W2InAgO8 (P2/c, monoclinic), calculated at 600 K | r²SCAN | cubic force at classical thermal amplitudes (% of harmonic): 20 | four-phonon share of heat-carrying phonon scattering in per cent: 16 | tunnelling contribution as a percentage of thermal conductivity: 38
RhFeBaO6 (P312, trigonal), calculated at 300 K | r²SCAN+U | cubic force at classical thermal amplitudes (% of harmonic): 16 | four-phonon share of heat-carrying phonon scattering in per cent: 7 | tunnelling contribution as a percentage of thermal conductivity: 4